DFT results

[r2SCAN+rVV10] free-standing HfO2 slab (parent phase: monoclinic P21/c, orientation: (001), cation layers: 5), pristine surface (remark: not checked against measurements): surface energy σ (mean of both faces) = 2.02 J/m2, ΔE vs. bulk monoclinic (P21/c) = 666.3 meV per cation, magnitude of the vacuum-level step across the film = 0.01 eV
[HSE06 on r2SCAN+rVV10 geometries] a free-standing (010) film of 8 cation layers cut from polar orthorhombic (Pca21) ZrO2, polar axis c, with 2 H2O taken up on each face per 27 Å² cell (remark: the same calculation in r2SCAN+rVV10 missed its lab check): surface energy σ (mean of both faces, relative to the crystal and free H2O at 0 K) = -0.06 J/m2, E_ads per H2O on the clean slab (negative if exothermic) = -1.508 eV
[PBEsol on r2SCAN+rVV10 geometries] a free-standing (100) film of 6 cation layers cut from brookite (Pbca) TiO2, indexed on a 9.2 × 5.4 × 5.1 Å cell, with 3 HF taken up on each face per 28 Å² cell (remark: not checked against measurements): surface energy σ (mean of both faces, relative to the crystal and free HF at 0 K) = -1.12 J/m2, E_ads per HF on the clean slab (negative if exothermic) = -1.232 eV
[r2SCAN on r2SCAN+rVV10 geometries] a free-standing (210) film of 14 cation layers cut from rock salt (Fm-3m) MgO, bare (remark: not checked against measurements): surface energy σ (mean of both faces) = 1.87 J/m2, energy relative to the bulk rock salt (Fm-3m) phase = 326.1 meV per cation, magnitude of the vacuum-level step across the film = 0.00 eV
[r2SCAN+rVV10] substrate-free Hf0.5Zr0.5O2 film with a thickness of 8 cation layers, cut parallel to the (101) plane of the polar Pca21 crystal, 1 × (H⁺ attached to the negative side, Cl⁻ to the positive side) per 37 Å² cell, Hf and Zr occupying alternate planes, polar along c (remark: not checked against measurements): surface energy σ (mean of both faces, relative to the crystal and free HCl at 0 K) = 1.37 J/m2, formation energy relative to monoclinic P21/c bulk and gas-phase HCl at 0 K = 432.1 meV per cation, energy of the parent bulk crystal relative to the bulk monoclinic (P21/c) phase = 38.7 meV per cation, HCl adsorption energy per pair of charges placed on the faces, relative to the clean slab (negative if exothermic) = -3.844 eV
[r2SCAN+rVV10//rev-vdW-DF2] pentatitanium trisilicide (Ti5Si3) (space group #193), (10-11) facet, outer planes as cut: TiSi/Ti/Si/Ti2 at depths of 0.0/0.3/0.4/1.0 Å (remark: not checked against measurements): surface energy σ (at mid-range chemical potentials) = 2.63 J/m2
[optB88-vdW//rev-vdW-DF2] trimolybdenum silicide (Mo3Si) (space group #223), (111) facet, outer planes as cut: Si/Mo3/Si/Mo3 at depths of 0.0/0.7/1.4/2.1 Å (remark: not checked against measurements): surface energy σ (at mid-range chemical potentials) = 2.77 J/m2
[DFT (PBEsol)] cobalt disilicide (CoSi2), (132) facet, fluorite structure, unreconstructed, vicinal to (111), terraces terminated by a complete Si-Co-Si trilayer, third most stable edge termination in PBEsol at mid-range chemical potentials, lowest-coordinated atom 4-fold Co, Si deficit of 1 per period relative to bulk plus terraces (remark: not checked against measurements): surface energy σ (chemical potentials midway between the pure elements' limits) = 2.29 J/m2